* Sn3GeS5Se3, isolated sheet: PET-OMat-S+D3(BJ) (machine-learned potential) ΔE_mix vs. isostructural 2D Sn4S5Se3 and 2D Ge4S5Se3 9.781 meV atom⁻¹